Calculated properties

Q: What does HISS give for Cd on Si's site in diamond cubic Si [Fd-3m] (net spin 2 μB at charge 0 and 1 μB at charge -1) (remark: the spin is unsure; such values missed their lab check)?
A: The relaxation energy in charge state 0, from the equilibrium geometry of charge state -1 is 0.14 eV, the Huang–Rhys factor on the q = 0 potential energy surface, starting from the q = -1 structure is 7.5, the effective phonon energy ħΩ in charge state 0, along the 0/-1 configuration coordinate is 19 meV, the relaxation energy in charge state -1, from the equilibrium geometry of charge state 0 is 0.17 eV, the Huang–Rhys factor on the q = -1 potential energy surface, starting from the q = 0 structure is 7.4 and the effective phonon energy ħΩ in charge state -1, along the 0/-1 configuration coordinate is 23 meV.